First-principles data

Formula, Symmetry, Method, Remark, Result, expt.
H2 Na1 Pd1 Rb1, P4/nmm, DFT-HSE06, -, computed band gap 0.93 eV, -
quadruple perovskite YMn3Al4O12, -, r²SCAN+U, -, density 4.98 g/cm³; energy above competing phases -3 meV/atom, -
antifluorite K2O, -, DFT-r2SCAN, -, density 2.43 g/cm³; energy above competing phases -194 meV/atom; cohesive energy 2.68 eV/atom, "density = 2.3 g/cm³ (298 K), cohesive energy = 2.72 eV per atom (heats of formation)"
Ag2 Br6 Pd1, P-31m, DFT-HSE06, -, computed least direct gap 1.20 eV, -
C1 N1 Np1 Zr1, P4/nmm, DFT-r2SCAN, -, formation energy -1.26 eV/atom, -
Bi1 Ho3 N1, Pm-3m, DFT-r2SCAN, 4f moments left out, magnetic moment 0.00 μB/atom, -
Br3 Cs1, Pnma, G₀W₀@r²SCAN, -, "computed excess of the least direct gap over the band gap by G0W0, before the exciton 0.12 eV", -
Nb4 P1 Rh1, I422, DFT-r2SCAN, -, formation energy -0.58 eV/atom, -
C1 Mo2 Pr1 Si2, P4/mmm, DFT-PBE, -, shear modulus 96 GPa; Young's modulus 242 GPa, -
Cr1 Li2 O3, P-1, r²SCAN+U, -, density 3.24 g/cm³; energy above competing phases 31 meV/atom, -
As1 Bi1 Ir2 S2, P21, DFT-HSE06, -, computed band gap 1.65 eV, -
Sb1 Se2 Tl1, P21/m, HSE06+D3, -, computed band gap 0.82 eV, "Sb1 Se2 Tl1 (monoclinic, P21): band gap = 0.82 eV (single crystal)"